Computed values

* hexagonal Zn2InN (P63/mmc), lattice fixed to that of Mg2InN: r²SCAN mean nearest-neighbor separation 2.395 angstrom, mean distance d_avg of the 3 nearest atoms from the Zn site 2.123 angstrom
* orthorhombic FeC2 (Cmmm), lattice fixed to that of FeB2: GGA-PBEsol mean nearest-neighbor separation 1.646 angstrom, mean distance d_avg of the 3 nearest atoms from the C site 1.524 angstrom
* rhombohedral ordered Hg0.4Cd0.6S (R3m), lattice fixed to that of Hg2Zn3S5: r²SCAN mean nearest-neighbor separation 2.417 angstrom, mean distance d_avg of the 4 nearest atoms from the Cd site 2.418 angstrom
* tetragonal Li3Zn (I4/mmm), lattice fixed to that of Pd3Zn: r²SCAN mean nearest-neighbor separation 2.729 angstrom, mean distance d_avg of the 12 nearest atoms from the Li site 2.740 angstrom
* hexagonal Ni2B (P63/mmc), lattice fixed to that of Pt2B: r²SCAN mean nearest-neighbor separation 2.080 angstrom, mean distance d_avg of the 3 nearest atoms from the Ni site 2.080 angstrom
* rhombohedral ordered TiNb0.5Ta1.5N3 (R3), lattice fixed to that of Ti2NbMo3N6: r²SCAN mean nearest-neighbor separation 2.147 angstrom, mean distance d_avg of the 6 nearest atoms from the Ta site 2.170 angstrom
* tetragonal KAuC2 (P42/mmc), biaxially strained by +2.4% in the (001) plane, cell otherwise fixed: r²SCAN mean nearest-neighbor separation 1.949 angstrom, smallest first-neighbour distance of carbon 1.249 angstrom, longest C bond length in the first coordination shell 1.249 angstrom
* Ca2AlBiO6 (I4/m), on the lattice of Sr2AlBiO6: HSE mean nearest-neighbor separation 2.072 angstrom, mean distance d_avg of the 8 nearest atoms from the Ca site 2.639 angstrom
* tetragonal BaMn2Sn2 (I4/mmm), under +2.25% shear between [100] and [001]: r²SCAN mean nearest-neighbor separation 2.960 angstrom, smallest first-neighbour distance of barium 3.675 angstrom, longest Ba bond length in the first coordination shell 3.862 angstrom
* tetragonal Ir5CuAl4 (P4/mmm), lattice fixed to that of Ni5CuAl4: r²SCAN mean nearest-neighbor separation 2.445 angstrom, mean distance between the Ir site and its first-shell neighbors 2.610 angstrom
* trigonal Ta4Zr2C3 (P31m), lattice fixed to that of Ta4Nb2C3: r²SCAN mean nearest-neighbor separation 2.175 angstrom, mean distance d_avg of the 3 nearest atoms from the Zr site 2.254 angstrom
* tetragonal Y3PdAg2 (P4/mmm), lattice fixed to that of Sc3PdAg2: r²SCAN mean nearest-neighbor separation 2.910 angstrom, mean distance between the Y site and its first-shell neighbors 3.069 angstrom
* orthorhombic GeSe, biaxially strained by -1.5% in the (001) plane, cell otherwise fixed: r2SCAN+rVV10 mean nearest-neighbor separation 2.544 angstrom, smallest first-neighbour distance of selenium 2.544 angstrom, longest Se bond length in the first coordination shell 2.560 angstrom
* orthorhombic NbZr2C (Cmcm), biaxially strained by +3% in the (010) plane, cell otherwise fixed: GGA-PBEsol mean nearest-neighbor separation 2.376 angstrom, smallest first-neighbour distance of carbon 2.214 angstrom, longest C bond length in the first coordination shell 2.668 angstrom
* rhombohedral ordered Cd0.2Zn0.8Se (R3m), biaxially strained by -2.25% in the (0001) plane, cell otherwise fixed: HSE mean nearest-neighbor separation 2.453 angstrom, smallest first-neighbour distance of cadmium 2.571 angstrom, longest Cd bond length in the first coordination shell 2.611 angstrom
* monoclinic BaN2 (C2/c), lattice fixed to that of RaN2: r²SCAN mean nearest-neighbor separation 1.708 angstrom, mean distance d_avg of the 10 nearest atoms from the Ba site 3.012 angstrom
* HfRhNiCu (Pmmm), +1.6% biaxial strain in the (001) plane, other dimensions held: r²SCAN mean nearest-neighbor separation 2.690 angstrom, smallest first-neighbour distance of copper 2.690 angstrom, longest Cu bond length in the first coordination shell 2.793 angstrom
* Li4CaN2 (I41/amd), on the lattice of Li4SrN2: GGA-PBEsol mean nearest-neighbor separation 2.061 angstrom, mean distance d_avg of the 6 nearest atoms from the Ca site 2.610 angstrom
* tetragonal SiS2 (I-42d), +3.38% shear strain between [110] and [001]: r²SCAN mean nearest-neighbor separation 2.135 angstrom, smallest first-neighbour distance of sulfur 2.132 angstrom, longest S bond length in the first coordination shell 2.143 angstrom
* rhombohedral PbAs2Te4 (R-3m), lattice fixed to that of GeAs2Te4: r2SCAN+rVV10 mean nearest-neighbor separation 2.898 angstrom, mean distance d_avg of the 6 nearest atoms from the Pb site 3.144 angstrom
* monoclinic CoPt3 (C2/m), biaxially strained by +3.6% in the (001) plane, cell otherwise fixed: r²SCAN mean nearest-neighbor separation 2.755 angstrom, smallest first-neighbour distance of platinum 2.750 angstrom, longest Pt bond length in the first coordination shell 2.859 angstrom
* LaNiBi (F-43m), +2.4% shear strain between [001] and [110]: HSE mean nearest-neighbor separation 2.863 angstrom, smallest first-neighbour distance of bismuth 2.856 angstrom, longest Bi bond length in the first coordination shell 2.939 angstrom
* AlB2-type ZrB2, under +4.5% shear between [11-20] and [1-100]: r²SCAN mean nearest-neighbor separation 2.033 angstrom, smallest first-neighbour distance of boron 1.786 angstrom, longest B bond length in the first coordination shell 1.875 angstrom
* rhombohedral TiSnPtS6 (R3), biaxially strained by +2.4% in the (0001) plane, cell otherwise fixed: r2SCAN+D3(BJ) mean nearest-neighbor separation 2.422 angstrom, smallest first-neighbour distance of sulfur 2.399 angstrom